Computed values

Within PBE0@PBE, a film, in (110) orientation, of AlAs (about 12 Å thick, with Sb for the outermost As) is found to have an electron affinity of 3.74 eV.
SnSi7 in P-43m was studied in GFN1-xTB (tight binding), where its mean atomic volume equals 23.0 Å3/atom.
the CrN (11-20) surface in P-6m2 (6.6 Å film) was studied in DFT (PBEsol) (remark: doubtful), where its mean nearest-neighbour (NN) spacing equals 1.935 Å, its slab thickness between the outermost nuclei equals 5.225 Å and its shortest interatomic distance d_min equals 1.871 Å.
the Ni3Al4 (001) surface in C2/m (13.5 Å film) was studied in AM05, where its DOS near EF (about ±0.2 eV) equals 0.532 states/eV per atom.
Within DFT (PBEsol), As incorporated on the Ge sublattice in Si4GeC3 in P-43m (1 in 4) is found to have a DOS near EF (about ±0.4 eV) of 0.050 states/eV per atom.
Within DFT (PBE), GaAlIn2O6 in Cm is found to have a mean atomic volume of 12.0 Å3/atom.
Within HSE06@PBE, the alpha-GeTe (11-20) surface (6.2 Å film) is found to have a calculated VBM–CBM gap of 0.76 eV. Experimentally, bulk GeTe (R3m) has an optical gap of 0.8 eV (crystalline, approximate absorption edge, probably Burstein-shifted above the true gap).
Within SevenNet-l3i5 (machine-learned potential), Co2Ir7Ag2Cu in Pm is found to have a mean atomic volume of 14.1 Å3/atom.